Computed values

Formula; System; Functional; Remark; Calculated average majority-spin Nb d-level energy in the gap above the valence-band edge [eV]; Calculated E_d,min − E_V for the majority-spin Nb d level in the gap [eV]; Calculated top of the majority-spin Nb d impurity band in the band gap, measured from the valence band maximum [eV]; Occupancy of the majority-spin Nb d-like gap state [%]; Nb weight of the majority-spin Nb d level in the band gap [%]
niobium-doped rutile GeO2 (P42/mnm), 6.25% Ge-site substitution, 2.2×10²¹ cm⁻³; periodic dopants in charge state q = 0, undoped lattice parameters from r2SCAN, w/o SOC; HSE06 on r2SCAN geometries; not checked against measurements; 2.59; 2.57; 2.60; 100; 80